Computed values

Formula  Symmetry  Theory  Total (electronic + ionic) dielectric constant
ZnCN2  R3m  hybrid DFT (HSE06)  7